Simulation summary

H2O adsorbed on bare ZrN(100), coverage 0.73 per nm², intact
functional: r2SCAN+rVV10
remark: the program warned about an electronic state
shortest adsorbate–surface O–Zr distance: 2.42 Å
largest change in d(O–H) from the free to the adsorbed molecule: 0.010 Å

MeOH adsorbed on fluorinated monoclinic ZrO2(-111), with 18.0 F per nm², molecular adsorption, coverage 0.75 nm⁻²
functional: r2SCAN+rVV10
remark: the surface is metastable, as it has a lower form; a bond of the surface opens
shortest adsorbate–surface O–Zr distance: 2.27 Å
length of the shortest O-H···F H-bond, measured from the adsorbate H atom to the acceptor: 1.61 Å
largest change in d(C–O) from the free to the adsorbed molecule: 0.031 Å
largest change in d(O–H) from the free to the adsorbed molecule: 0.021 Å
largest change in d(C–H) from the free to the adsorbed molecule: -0.011 Å